Compound & Symmetry & System & Theory & Remark & Result \\
\hline
H2O adsorbed on bare amorphous InGaZnO4 & - & coverage 0.86 per nm², reacted: split into OH (on Ga and In) and H (on O), 1 O-H bond opened & HSE06-D3//r²SCAN+rVV10 & not checked against measurements; one small patch, and a learned potential made the glass; other products may be lower & reactive adsorption energy from the gas (negative if exothermic) -1.26 eV \\
Ni(PF3)4(ads) → Ni(PF3)3(ads) + PF3(ads) on NiSi2(111) with Si termination & - & - & harmonic transition-state theory on RPBE//rev-vdW-DF2 & only an estimate, as no saddle converged & log10 of the backward rate constant in s⁻¹ (300 °C, per site at unit coverages) 2.5; log10 of the reaction probability per collision from the gas (300 °C) -22.0 \\
tantalum nitride (TaN) & P-6m2, hexagonal & WC-type structure, in hydrostatic tension & r2SCAN & - & stiffness of the softest long-wavelength acoustic wave (at 8% mean linear strain) 89.2 GPa; stiffness of the softest long-wavelength acoustic wave (at 10% mean linear strain) 48.9 GPa \\
gas-phase dissociation GaMe3(OH2) → GaMe2(OH2) + CH3 & - & - & r²SCAN-D4//ωB97X-D3(BJ) & not checked against measurements & bond dissociation energy at 0 K 3.06 eV \\
silicon carbide (SiC) & P63mc, hexagonal & As_Si at the Si core of the basal-plane 30° Shockley partial dislocation, 4H polytype, Burgers vector 1/3⟨1-100⟩, line along ⟨11-20⟩, glide plane (0001), core structure: glide set, with its core atoms paired along the line, one defect per 12.3 Å of line & dielectric-dependent r²SCAN hybrid on r²SCAN geometries & the same calculation in r2SCAN missed its lab check in Si & binding energy to the dislocation (positive if they attract, charge +1) 0.82 eV \\
bare Ru(0001) & - & tricarbonyl(trimethylenemethane)ruthenium adsorbed on a full inhibitor layer of pivalic acid (bound by tBuCOOH → C5H9O2* + ½ H2; 3.8 per nm²), 1.57 nm² cell & r²SCAN+rVV10 & not checked against measurements & molecular adsorption energy (negative if bound) -0.62 eV \\
fluorine-terminated m-HfO2(-111) with a F surface density of 18.3 nm⁻² & - & reaction Hf* + 4 F* + TMEDA(g) → Hf vacancy + HfF4(TMEDA)(g) (TMEDA = tetramethylethylenediamine) at a top Hf atom (originally bonded to already come out onto the surface, 6.3 Å from its site, and has 6 F), restructured surface, 1.31 nm² supercell & RPBE//r²SCAN+rVV10 & not checked against measurements; the surface has many rebuilt forms, and lower ones may exist; the surface is metastable, as it has a lower form & overall reaction energy per atom removed 0.05 eV \\
amorphous Si3N4 with surface densities of 4.3 NH2 and 4.3 NH per nm² & - & reaction [C11H19O2]* + RuO4 → [C11H19O2]O2RuO2* at a full inhibitor layer of 2,2,6,6-tetramethyl-3,5-heptanedione (enol) (bound by Hthd + NH2* → C11H19O2* + NH3; 1.7 per nm²), supercell area 1.16 nm², p_gas = 10 Pa & transition-state theory on HSE06-D3(BJ)//r²SCAN+rVV10 & not checked against measurements; its edge-sharing tetrahedra may be unusually reactive; its electronic state is in doubt; one patch of a glass that a learned potential made; the slab has a lower form; with estimated vibrations & Arrhenius activation energy of the reaction from the adsorbed state (250 °C) 0.88 eV; log10 of the rate constant of the reaction from the adsorbed state in s⁻¹ (250 °C) 2.6; log10 of the forward rate per site in s⁻¹, ignoring the reverse reaction (250 °C) -5.9 \\
alpha-alumina & R-3c, rhombohedral & calcium incorporated on the aluminum sublattice, N↑ − N↓ equivalent to 2 μB at q = +1 and 1 μB at q = 0 & HISS & such values missed their lab check & vertical emission energy if radiative (electron capture at charge +1) 6.49 eV; vertical photoionization energy (hole release from charge +1) 2.96 eV \\
fluorine-passivated β-Ga2O3(010) with 11.6 fluorine atoms per nm² & - & ligand transfer F* + GeCl4 → Cl* + GeFCl3, which hands Cl to a top Ga atom (originally bonded to 3 F and 2 O), 1.37 nm² surface cell & ωB97M-V//r²SCAN+rVV10 & not checked against measurements; the ligand ends on another atom; the surface is metastable, as it has a lower form & reaction energy (from the separated reactants to the separated products) -0.27 eV; desorption energy of the gaseous product 0.33 eV \\
single indium solute atom on a substitutional site 4.6 Å below the (110) surface of niobium & - & - & r²SCAN+rVV10 on rescaled rev-vdW-DF2 geometries & the same calculation in rev-vdW-DF2 missed its lab check on pure metals & substitution energy (In taken from gaseous InH3 minus 3/2 H2, Nb returned to solid Nb) -2.48 eV \\
TiN(111) surface with a full O monolayer at bulk-continuation N sites, one in three O present as O-H & - & reaction O-H* + WF6 → O-WF5* + HF, supercell area 0.93 nm², p_gas = 10 Pa & transition-state theory on rev-vdW-DF2//r²SCAN+rVV10 & this method missed its lab check on sticking probabilities; crowded by its periodic images; the adsorbed molecule is an ion & log10 of the net rate per site in s⁻¹, ignoring competing reactions (150 °C) -0.7; log10 of the net rate per site in s⁻¹, ignoring competing reactions (250 °C) -0.5; log10 of the net rate per site in s⁻¹, ignoring competing reactions (350 °C) -0.4; log10 of the net rate per site in s⁻¹, ignoring competing reactions (450 °C) -0.3 \\
loss of one Cl atom from adsorbed AlHCl to the W(110) surface, leaving AlH* and Cl* & - & - & optB88-vdW//rev-vdW-DF2 & the same calculation in rev-vdW-DF2 missed its lab check & activation barrier from the adsorbed reactant 0.52 eV \\
one Bi atom on free-standing pristine monolayer 1H-TaS2 & - & where it lands & rev-vdW-DF2 & - & Bader charge of Bi 0.96 e; Hirshfeld moment of Bi 0.00 μB; net spin moment 0 μB; shortest Bi-S distance 2.62 Å; shortest Bi-Ta distance 3.12 Å \\
orthorhombic Pca2_1 ZrO2 with La and Al on 3.12% and 3.12% of the cation sites and compensating V_O on 1.56% of the O sites & - & cell and ions relaxed to zero stress, single Zr30LaAlO63 SQS cell & r2SCAN & not checked against measurements & mean optical permittivity 4.98 \\
orthorhombic Pca2_1 HfO2 with Gd and Ti on 12.5% and 6.25% of the cation sites and compensating V_O on 3.12% of the O sites & - & cell and ions relaxed to zero stress, single Hf26Gd4Ti2O62 SQS cell & HSE06 & not checked against measurements; the polar phase is strongly distorted & Hill bulk modulus 208 GPa; Hill shear modulus 95 GPa \\
CH3CH2CH2CH2(ads) on Al-terminated CuAl2(001), θ phase & - & - & rev-vdW-DF2 & - & net Bader charge on the adsorbate -0.75 e; work function change on adsorption (one adsorbate per 1.46 nm²) -0.06 eV; highest harmonic wavenumber of the adsorbate 3003 cm-1 \\
dissociation of adsorbed MoO2I2 into MoO2I* and I* on Si-terminated Mo3Si(110) & - & - & optB88-vdW//rev-vdW-DF2 & this method puts whole depositions too far uphill & reaction energy (each species adsorbed separately) 0.09 eV \\
[Mo(NH3)(OH)(H2O)4]2+ (solvent: water) & - & octahedral, S = 3/2 & ωB97M-V/SMD//B3LYP-D4 with no outer waters & - & HOMO energy -8.352 eV; LUMO energy (may be a diffuse state) 0.346 eV; continuum solvation energy -936.1 kJ/mol; dipole moment (about the center of mass) 7.11 D \\
alpha-cristobalite SiO2 (101) surface bearing 4.9 F per square nanometre & - & etch step (*O)SiF3 + CH3F(g) → *OCH3 + SiF4(g) (CH3F breaking the last Si-O back bond; once the site has reacted with 2 HF), 1.63 nm² surface cell & transition-state theory on r²SCAN+rVV10 & this method missed its lab check on barriers & log10 of the rate of crossing the barrier in s⁻¹ (from the gas at 1 Torr, per free site, 25 °C) -38.7; log10 of the rate of crossing the barrier in s⁻¹ (from the gas at 1 Torr, per free site, 250 °C) -21.6; log10 of the rate of crossing the barrier in s⁻¹ (from the gas at 1 Torr, per free site, 600 °C) -12.2; log10 of the rate constant of crossing the barrier in s⁻¹ (from the adsorbed state, 25 °C) -35.0; log10 of the rate constant of crossing the barrier in s⁻¹ (from the adsorbed state, 250 °C) -15.1; log10 of the rate constant of crossing the barrier in s⁻¹ (from the adsorbed state, 600 °C) -4.5 \\
silicon (Si) & Fd-3m, cubic & Ni substituting for Si at the Lomer dislocation, Burgers vector 1/2⟨110⟩, line along ⟨110⟩, glide plane (001), core structure: 5/7 ring, one defect per 15.4 Å of line & HSE06 on r²SCAN geometries & the same calculation in r2SCAN missed its lab check; the crystal between the cell's cores is strongly sheared & binding energy to the dislocation (positive if they attract, Fermi level at mid-gap, charge 0 at the core and -1 in the bulk) 1.17 eV; binding energy to the dislocation (positive if they attract, charge 0) 1.17 eV; binding energy to the dislocation (positive if they attract, charge -1) 1.15 eV \\
zinc blende AlN co-doped with 33.3% Ca and 16.7% Ta on the cation sites & - & cell and ions relaxed to zero stress, single Al24Ca16Ta8N48 SQS cell & PBEsol & not checked against measurements & energy relative to the wurtzite phase 68.2 meV per formula unit \\
the aqueous cleavage of the Ga-Sb bond of Ga(OH)2(H2O)-SbH2 (a cluster model of GaSb) by HF & - & 3 further explicit waters, etchant at 1 mol/L, a path on which the metal first binds the new group & r²SCAN-D4/SMD//B3LYP-D4 & this method missed its lab check; the change with temperature is unreliable; the metal has fewer neighbors than in many solids, so may react far more easily than its film; the metal may hold too few waters; ωB97M-V's barriers on metals are below measured ones & log10 of the Eyring rate per bond in s⁻¹ (80 °C, 1 mol/L of etchant) -2.8 \\
dimolybdenum nitride (Mo2N) & I41/amd, tetragonal & random distribution of Cl on the N sublattice, 3.1 defects per 100 lattice sites, i.e. 9% of the N sublattice, static lattice, directionally averaged & LDA + Kubo-Greenwood on PBEsol geometries & not checked against measurements; the perfect host distorts too; even the perfect host changes shape in PBEsol, so it may not keep this structure; not fully relaxed & residual resistivity 91.6 μΩ cm; residual resistivity per defect concentration 29 μΩ cm per % of sites \\
amorphous 1:2:1 indium-gallium-zinc oxide & - & Zn atom (neighbours O at 1.94, 1.97, 2.01 and 2.05 Å; nearest metal In at 2.96 Å; 4.78 Å from the defect) at an O vacancy holding two H (charge +1; as H2; the missing O was bonded to 1 In, 1 Ga and 1 Zn; nearest metals Ga at 2.0 Å, Zn at 2.0 Å, In at 2.9 Å, Ga at 3.1 Å and Ga at 3.2 Å) & HSE06 on r²SCAN geometries & not checked against measurements; a learned potential made the glass; the isotropic part lacks core polarization; this form is never the stable one in HSE06 & isotropic ⁶⁷Zn hyperfine coupling 10.8 MHz; principal ⁶⁷Zn hyperfine value (smallest in size) 10.2 MHz; principal ⁶⁷Zn hyperfine value (middle in size) 10.5 MHz; principal ⁶⁷Zn hyperfine value (largest in size) 11.8 MHz \\
gas-phase reaction GeMe3(dmp) → GeMe3 + dmp & - & dmp: 3-dimethylaminopropyl & ωB97M(2)//PBE0-D3(BJ) & not checked against measurements & bond dissociation enthalpy at 298 K 332.6 kJ/mol \\
the reaction cyclo[CH2CH2CH2CH2CH2CH]* → cyclo[CH2CH2CH2CH2CHCH]* + H* on Si-terminated tetragonal WSi2(112) & - & - & rev-vdW-DF2 & - & C-H distance in the transition state (breaking bond) 2.02 Å; magnitude of the transition state's imaginary frequency (rigid slab) 56 cm-1; net Bader charge on the adsorbate in the transition state -0.54 e; zero-point correction to the forward barrier -0.18 eV \\
F-43m phase of SiGe with Sb-for-Si substitution at 6.25% of the Si positions (doping level 1.5×10²¹ cm⁻³) & - & long-range-ordered alloy, regularly spaced neutral dopants, constrained to the pristine r2SCAN cell, no SO coupling & HSE06 on r²SCAN geometries & this method missed its lab check & calculated change in the band gap (undoped host with as many electrons in jellium) -0.057 eV \\
gas-phase dissociation In(OMe)3⁻ → In(OMe)2⁻ + OCH3 & - & - & ωB97M-V//ωB97X-D3(BJ) & not checked against measurements & dissociation energy at 0 K 1.74 eV \\
BeCu & Pm-3m, cubic & γ-line for a rigid shift of 1/2[1-11] on the (110) plane & RPBE on r²SCAN geometries & not checked against measurements & unstable stacking fault energy (also relaxed sideways) 644 mJ/m² \\
the gas-phase silylation Cu(hfac)(vtms) + SiH4 → Cu(SiH3)(vtms) + Hhfac & - & Hhfac: hexafluoroacetylacetone (enol), hfac: hexafluoroacetylacetonate, vtms: vinyltrimethylsilane, SiC5H12 & transition-state theory with Eckart tunneling on PBE0-D3(BJ)//ωB97X-D3(BJ) & not checked against measurements & log10 of the rate constant in cm³ molecule⁻¹ s⁻¹ (100 °C, high-pressure limit) -29.8; log10 of the rate constant in cm³ molecule⁻¹ s⁻¹ (200 °C, high-pressure limit) -26.2; log10 of the rate constant in cm³ molecule⁻¹ s⁻¹ (300 °C, high-pressure limit) -23.8; log10 of the rate constant in cm³ molecule⁻¹ s⁻¹ (400 °C, high-pressure limit) -22.2 \\
gas-phase dissociative electron attachment e⁻ + SnMe(CF3) → Sn(CF3) + CH3⁻ & - & - & ωB97M-V//ωB97X-D3(BJ) & not checked against measurements & thermochemical threshold energy at 0 K 2.37 eV \\